Computed values

Calculations on Rb2Ir3NbO12 (space group C2) with r2SCAN yield a nearest neighbours (Ir–O) of 1.86 Å, a nearest neighbours (Nb–O) of 1.88 Å and a nearest neighbours (Rb–O) of 3.01 Å. With r2SCAN+rVV10, we obtain for Cs₂PaUSe₄ (cesium protactinium uranium selenide) (space group P2/m) a nearest neighbours (Pa–Se) of 2.91 Å, a nearest neighbours (U–Se) of 2.95 Å and a nearest neighbours (Cs–Se) of 3.55 Å. Calculations on Mn₃PtTe₈ (manganese platinum telluride) (space group R3̄m) with r2SCAN+rVV10 yield a nearest neighbours (Pt–Te) of 2.69 Å and a nearest neighbours (Mn–Te) of 2.71 Å. Calculations on the Ti-Cr-Ru-Ga compound TiCrRuGa (space group F4̄3m) with r2SCAN yield a nearest neighbours (Cr–Ga) of 2.64 Å, a nearest neighbours (Ru–Ga) of 2.64 Å and a nearest neighbours (Ti–Cr) of 2.64 Å. With r2SCAN, we obtain for PdPtB (palladium platinum boride) (space group Fdd2) a nearest neighbours (Pt–B) of 2.15 Å and a nearest neighbours (Pd–B) of 2.22 Å. Calculations on Y₃RuIr₂In₂Sn (space group Amm2) with r2SCAN yield a nearest neighbours (Ru–Sn) of 2.68 Å, a nearest neighbours (Ru–In) of 2.77 Å, a nearest neighbours (Ir–Sn) of 2.82 Å and a nearest neighbours (Y–Ir) of 2.98 Å. Calculations on the Zr-Au-Ga compound ZrAuGa₂ (space group P4/mmm) with r2SCAN yield a nearest neighbours (Au–Ga) of 2.89 Å and a nearest neighbours (Zr–Ga) of 2.89 Å. With r2SCAN+rVV10, we obtain for TlSeS (space group C2) a nearest neighbours (S–S) of 2.06 Å, a nearest neighbours (Se–S) of 2.27 Å and a nearest neighbours (Tl–S) of 3.20 Å.